α-cristobalite SiO2(101) surface carrying 4.9 Si-H per nm², surface Si atom (bonded to 3 O, and to O of the adsorbate; 0.5 Å below the adsorbate-free surface's top heavy atom) beside reacted acetic acid (turned into C2H5O2 (with H from the slab, on Si)), surface concentration Γ = 0.61 nm⁻² / PBEsol ΔSCF on r2SCAN+rVV10 geometries (remark: its lab check passed, but had no case like this; other products may be lower) / Si 2p3/2 core-level binding energy (CLBE, from the surface's pre-adsorption vacuum level, aligned to one measured peak) 107.94 eV / Si 2p3/2 core-level shift with respect to the substrate line -0.19 eV
the aqueous cleavage of the Si-H bond of Si(SiH3)(OH)2-H (a cluster model of silicon) by NH2O⁻, 3 further explicit waters, etchant at 1 mol/L, associative path / ωB97M-V/C-PCM//B3LYP-D4 (remark: this method missed its lab check) / ΔG of the product complex vs. separated reactants (25 °C) -104.5 kJ mol⁻¹
CoSi (space group P213), interstitial S, another low site, S next to 3 Co and 2 Si, host Co displaced off the lattice sites, 0.85 Å from the nearest ideal Co site / r2SCAN+rVV10 on rescaled r2SCAN geometries (remark: not checked against measurements; the small cell strains the interstitial, raising its energy) / E − E_ref (no ZPE, ref. = most stable site in r2SCAN, with S adjacent to 3 Co + 2 Si and host Si moved off-lattice) 0.15 eV
Mo (space group Im-3m), Cu-B pair (Cu on Mo's site and interstitial B), 108-site supercell / r²SCAN (remark: not checked against measurements; the interaction reaches far, so further shells and periodic images may matter; only an order of magnitude, with no vibrational entropy) / equilibrium log₁₀[c_pair/(c_1 c_2)] in dilute solution at 100 °C (c_1 and c_2 for unpaired atoms, all concentrations per host atom) 14.5 / equilibrium log₁₀[c_pair/(c_1 c_2)] in dilute solution at 400 °C (c_1 and c_2 for unpaired atoms, all concentrations per host atom) 8.2